{"formula": "cubic Ni20Zn3B6", "sg": "Fm-3m, #225", "xc": "DFT-r2SCAN", "DOS(EF) [per eV per atom]": 0.46}
{"formula": "orthorhombic Sc3PdO", "sg": "Cmcm, #63", "xc": "DFT-r2SCAN", "Drude plasma energy ħΩ_p [eV]": 2.68, "root mean square (RMS) electron velocity on the Fermi surface [×10⁵ m/s]": 2.47, "ρ0λ product [×10⁻¹⁶ Ω m²]": 17.9, "smallest intraband plasma frequency [eV]": 1.78, "largest intraband plasma frequency [eV]": 3.05, "resistivity × MFP along the best axis [×10⁻¹⁶ Ω m²]": 13.8}
{"formula": "hexagonal Ta2CuZn3", "sg": "P6_3/mmc, #194", "xc": "DFT-r2SCAN", "average QTAIM atomic volume of Ta [Å3]": 16.8, "average QTAIM atomic volume of Cu [Å3]": 13.3, "average QTAIM atomic volume of Zn [Å3]": 12.9}
{"formula": "monoclinic CaPt6B3", "sg": "Cm, #8", "xc": "DFT-r2SCAN", "first-neighbor distance r(Pt–B) [Å]": 2.13, "first-neighbor distance r(Ca–B) [Å]": 2.74}
{"formula": "tetragonal La2TiRh4Ge3", "sg": "P-4m2, #115", "xc": "DFT-r2SCAN", "DOS(EF) [per eV per atom]": 0.52}
{"formula": "Au2GaAl", "sg": "P21/c", "xc": "DFT-r2SCAN", "theoretical electronic band gap Eg with SOC included [eV]": 0.00}
{"formula": "monoclinic Pb2HgS2I2", "sg": "C2/m, #12", "xc": "r²SCAN shifted to the HSE06 gap+SOC", "theoretical absorption onset relative to the band gap [eV]": 0.09, "threshold energy for direct absorption of 10 per micrometer [eV]": 2.79, "optical absorption coefficient for vertical transitions at a wavelength of 589 nm [per μm]": 0.00, "η_max of an ideal 0.5 μm thick solar cell (direct transitions only) [%]": 10.6}
{"formula": "orthorhombic LaMgON", "sg": "Pmc2_1, #26", "xc": "DFT-r2SCAN", "energy separation ΔE to the next valence band [eV]": 0.01}